Simulation summary

[DFT (r2SCAN)] monoclinic In3Ga2P3As2 [Cm, no. 8]: orientationally averaged effective hole mass (harmonic average) = 0.117 m_e
[DFT (PBEsol)] wurtzite GaSb [P63mc], (11-20) surface, 10.8 Å film: E_vac − E_CBM = 3.89 eV; vs experiment: GaSb (zincblende, F-43m): electron affinity = 4.03 eV (298 K)